## C22H12N2O2S (P-1, no. 2), pressurized to 0.5 GPa
DD-r2SCANH results
computed E_g (direct): 2.367 eV

## Zr3Pt2Si4 (C2/m, no. 12), ε_biax = +1.5% in the (010) plane
TASK results
DOS within ~0.2 eV of E_F: 0.256 states/eV per atom

## GeSi11 (P31m, no. 157)
GFN1-xTB (tight binding) results
Hill shear modulus: 43.29 GPa
VRH Young's modulus: 110.4 GPa
C11: 146.9 GPa
C12: 53.94 GPa
C13: 41.73 GPa
C33: 167.4 GPa

## Mg6SnO8 (Fm-3m), -1.5% biaxial strain in the (001) plane
r2SCAN0 results
computed E_g (direct): 6.855 eV